At the rev-vdW-DF2 level, the reaction Si3H8* → SiH3SiH2* + SiH3* on Si-terminated CoSi2(111) precovered with 3.4 acac per nm² (1.49 nm² cell, acac: acetylacetonate) (remark: this method missed its lab check on clean surfaces' barriers; the layer has a lower arrangement that the search missed; the barrier may be too low, as DFT didn't follow the whole path) shows a transition-state energy relative to the adsorbed reactant of 1.13 eV and a transition-state energy relative to the gas-phase reactant of 0.78 eV.

At the r2SCAN+rVV10 level, the band of the rock of CH2 bonded to two C (the lower in wavenumber of 2 such; one mode per cell) at the reacting site after the step O-H* + Ir(MeCp)(chd) → O-Ir(chd)* + MeCpH (chd = 1,3-cyclohexadiene) on α-cristobalite SiO2(101) with 4.9 single silanols per nm² (1.6 nm² cell) (remark: such values missed their lab check in r2SCAN+rVV10; the product may have lower forms) shows a harmonic frequency ω of 795 cm-1 and a harmonic freq. (deuterated, H → D) of 617 cm-1.

According to HSE06 ΔSCF on r2SCAN+rVV10 geometries, a B atom (bonded to 3 F, and to O of the surface) of intact adsorbed BF3 on bare, unpassivated (-111) surface of the monoclinic polymorph of HfO2 (coverage 0.76 per nm²) (remark: not checked against measurements) has a B 1s CLS relative to B coordinated to 3 F in an isolated BF3 molecule of -3.69 eV.

At the RPBE//rev-vdW-DF2 level, Al(CH3CH(CH2)CH3)2 adsorbed on Al/Cu-terminated η2-CuAl(001) (axes b < c < a) (remark: the same calculation in rev-vdW-DF2 missed its lab check) shows an energy of formation from Al(s), CH4(g) and H2(g) of 6.48 eV.

According to PBEsol, the band of the antisymmetric C-H stretch of CH3 bonded to N (2 modes per cell) at the reacting site after the step SiMe3(NMe2) → SiMe3* + NMe2* on clean Mo(110) surface (1.1 nm² cell) (remark: not checked against measurements; the product may have lower forms) has an infrared intensity I_⊥ (per cell, field perpendicular to the surface plane) of 2.3 km/mol.

According to PBEsol ΔSCF on r2SCAN+rVV10 geometries, a C atom (bonded to 3 H and C; one of 4 alike) of intact adsorbed SiH2(NEt2)2 on bare MgO (100) substrate (coverage 0.57 per nm²) (remark: not checked against measurements) has a core-level C 1s binding-energy shift relative to C bonded to 3 H and C in gaseous SiH2(NEt2)2 of -0.73 eV.

At the DD-PBE0 on HSE06 geometries level, a defect pair of Ga replacing Si and a C monovacancy in 4H-silicon carbide (4H polytype, charge 0, spin 1/2, on the hexagonal site of Si and the quasi-cubic site of C, about Cs symmetry, nucleus: Si with 3 C at 1.87 to 1.91 Å, 3.19 Å from the atom with the most spin, mean of 2 alike) (remark: the isotropic part lacks core polarization) shows an isotropic HFCC of ²⁹Si of -89.4 MHz and a b(²⁹Si) (A∥ = a + 2b) of -9.10 MHz.

According to HSE06 on r2SCAN geometries, an O atom (bonded to 2 In and 1 Ga; to 3 In and 1 Ga without the defect; 3.84 Å from the defect) at an O vacancy (charge +2; the missing O was bonded to 2 In, 1 Ga and 1 Zn; nearest metals In at 2.3 Å, In at 2.3 Å, Ga at 2.3 Å, Zn at 2.4 Å and Ga at 3.6 Å) in amorphous In-Ga-Zn oxide (In:Ga:Zn = 3:2:1) (remark: such values missed their lab check; a learned potential made the glass; includes a lasting rearrangement of the glass) has a ¹⁷O QCC (C_Q) of 4.07 MHz.

According to PBEsol, the band of the Ge-B stretch of BH2 bonded to two Ge (the lower in wavenumber of 2 such; one mode per cell) at the reacting site after the step BH3(g) → BH2* + H* (at the two atoms of one dimer (bare Ge and bare Ge)) on bare Ge(001)-2×1 (2.6 nm² cell) (remark: other bonds also changed, which the equation doesn't show; the product may have lower forms) has an average interatomic distance in the bonds that stretch of 2.137 angstrom.

According to r2SCAN, a defect pair of B replacing Ga and Be in an interstitial position in wurtzite gallium nitride (P6_3mc) (charge 0, C1 but nearly Cs symmetry) has a minimum B-N bond distance at the defect site of 1.434 angstrom, an average distance between the defect Be atom and 2 neighboring N atoms of 1.646 angstrom and a total spin magnetic moment of 0 μB.

According to r2SCAN + T-matrix and Boltzmann transport, N in an interstitial position in c-boron phosphide (charge -1, no free-carrier scattering, 1e20 defects/cm³) (remark: this method missed its lab check on dopants that give free carriers; may not be converged in the phonon mesh; rough, as an atom is too loosely held to be harmonic) has a LTC at room temperature with the defect modelled as massless and altering only the interatomic force constants of 241 W m-1 K-1.

According to transition-state theory on RPBE//r2SCAN+rVV10, the etch step (*N)(*O)2SiF + HCl(g) → (*N)(*O)SiClF + *OH (HCl breaking the Si-O back bond) on amorphous Si2N2O with 1.7 NH2, 3.4 OH and 3.4 NH per nm² (at the Si that starts bonded to F at 1.59, O at 1.62, O at 1.62 and N at 1.70 Å, whose 1.62 Å bond breaks, 1.18 nm² cell) (remark: r2SCAN+rVV10 missed its lab check on barriers; its edge-sharing tetrahedra may be unusually reactive; one patch of a glass that a learned potential made; one site of one small amorphous model; the surface is metastable, as it has a lower form) has a log10 of the rate of passage through the TS in s⁻¹ per free site from the gas-phase reactant at 1 Torr and 25 °C of -20.5, a log10 of the rate of passage through the TS in s⁻¹ per free site from the gas-phase reactant at 1 Torr and 250 °C of -10.8 and a log10 of the rate of passage through the TS in s⁻¹ per free site from the gas-phase reactant at 1 Torr and 600 °C of -5.6.

According to r2SCAN, a Zn atom (bonded to 4 O at 1.92 to 2.00 Å) in a-In–Ga–Zn–O with cation ratio In:Ga:Zn = 1:3:6 (defect-free, quenched sample 8) (remark: such values missed their lab check; a learned potential made the glass) has a ⁶⁷Zn quadrupole coupling C_Q (eQV_zz/h) of 23.9 MHz and a η (EFG) of 0.30.

According to RPBE on r2SCAN geometries, Ti-vacancy-assisted migration of Ti-site Hf in Ti2CN (I4_1/amd) (an ordered alloy) (remark: the same calculation in r2SCAN missed its lab check; diffusion in real samples may be far faster) has an activation energy of diffusion with equilibrium vacancies, referenced to bulk Ti of 9.42 eV.

At the PW6B95-D3(BJ)//ωB97X-D3(BJ) level, the complex formed by Ga(C2H5)3 and SiH3N(CH3)2 in the gas phase before they exchange ligands to produce Ga(N(CH3)2)(C2H5)2 and SiH3CH2CH3 (singlet) (remark: not checked against measurements) shows a ΔH_298 with respect to the isolated reactants of -61.7 kJ mol⁻¹.

According to HSE06, the Te–vacancy pair in diamond cubic silicon (charge 0, spin 1, about C3v symmetry, nucleus: Si with 4 Si at 2.36 Å, 3.95 Å from the atom with the most spin, mean of 3 alike) (remark: the ground state is unsure; the isotropic part lacks core polarization) has an isotropic HFCC of ²⁹Si of -8.43 MHz and a b(²⁹Si) (A∥ = a + 2b) of -1.50 MHz.

At the PBEsol level, Au 6-atom cluster supported on TiN(111) with a complete F layer occupying the next layer of N sites (lowest form found, unreacted with the surface) (remark: the same calculation in r2SCAN+rVV10 missed its lab check; a larger cell may hold a lower, longer shape; rests on an intact structure that is metastable against reacting with the surface; an idealized termination) shows a dissociation energy into adsorbed 4-atom and 2-atom clusters of 3.23 eV and a dissociation energy into adsorbed 3-atom and 3-atom clusters of 4.18 eV.

According to HSE06, Zr on Al's site next to Zr on Al's site in alpha-Al2O3 (R-3c) (in its lowest form at each charge) (remark: the supercell may bias an open shell's anisotropy; not checked against measurements) has a lowest diagonal component of the elastic dipole tensor in its principal axes, for charge state +1 and a Fermi level at the valence band edge (positive if it swells the crystal) of 32.9 eV, an elastic dipole tensor, middle principal component, q = +1, E_F at VBM, positive if the defect expands the lattice of 36.8 eV and a largest eigenvalue of the defect force-dipole tensor at charge +1, with the Fermi level at the valence band edge (positive when the defect expands the lattice) of 36.8 eV.

At the HSE06 level, Cr replacing B in zinc-blende boron nitride (charge 0, spin 3/2, about C2v symmetry, nucleus: Cr with 4 N at 1.81 to 1.82 Å, part of the defect and with the most spin) (remark: transition-metal guests' couplings missed their lab check; the orbital term is left out, and may be large) shows a smallest-magnitude principal HFCC A_ii(⁵³Cr) of 7.07 MHz, an intermediate-magnitude principal value of the ⁵³Cr hyperfine tensor of 14.7 MHz, a ⁵³Cr principal hyperfine coupling constant (largest in magnitude) of 26.7 MHz and a core-polarization contribution to the ⁵³Cr isotropic hyperfine constant of 47.0 MHz.

According to HSE06 on r2SCAN geometries, an O atom (bonded to 1 Ga and 2 Zn; 2.46 Å from the defect) at an O vacancy holding one H (charge -1; as H on metal; the missing O was bonded to 1 In, 1 Ga and 1 Zn; nearest metals Zn at 1.7 Å, Ga at 1.7 Å, In at 2.3 Å, In at 2.8 Å and Zn at 3.2 Å) in a-In–Ga–Zn–O with cation ratio In:Ga:Zn = 2:1:3 (remark: such values missed their lab check; a learned potential made the glass; it may ionize in a larger cell; metals trap two of the electrons, and in HSE06 such forms are almost never as stable as charge +1; the sign means little, as η is near 1) has a ¹⁷O QCC (C_Q) of -4.68 MHz.

At the r2SCAN level, Mo substituting for Si at the coincidence interface of Si-terminated CoSi2(111) with Ta-terminated WC-type TaN(0001) (most stable site, one solute atom per 0.86 nm², matched at 7:12 surface cells, rotated by 10.9°, TaN strained by -2.2% and -2.2%) (remark: an idealized interface, with no sites tried inside the TaN) shows a shortest Mo-Si distance from the solute of 2.41 angstrom, a shortest Mo-Co distance from the solute of 2.70 angstrom, a Bader charge on the Mo solute atom of 0.38 e and a V_Voronoi of the Mo solute of 13.0 Å3.

At the r2SCAN level, Be+Si co-substituted rocksalt GaN (cation-site fractions: 8.33% Be, 8.33% Si) (stress-free, one quasi-random Ga40Be4Si4N48 cell) (remark: not checked against measurements) shows an a-axis lattice parameter of 4.189 angstrom.

At the HSE06 at r2SCAN's lattice level, Al on Zn's site next to N on Se's site in zinc-blende ZnSe (F-43m) (charge 0, C3v symmetry, local vibrational mode: the 3rd highest of 4) shows a harmonic vibrational frequency (64-site supercell, single k-point) of 340 cm-1.

According to transition-state theory with Eckart tunneling on ωB97M-V//ωB97X-D3(BJ), gas-phase ligand exchange between TaI5 and Al(N(CH3)2)3 to form Ta(N(CH3)2)I4 and Al(N(CH3)2)2I (remark: not checked against measurements; in ωB97M-V at 300 °C it's limited by collisions, so only an upper bound; one step's saddle wasn't found in DFT; overstated, as the saddle lies below the reactants) has a common logarithm of the limiting high-pressure reaction probability per collision at 100 °C of 0.0, a common logarithm of the limiting high-pressure reaction probability per collision at 200 °C of 0.0, a common logarithm of the limiting high-pressure reaction probability per collision at 300 °C of -0.1 and a common logarithm of the limiting high-pressure reaction probability per collision at 400 °C of -0.5.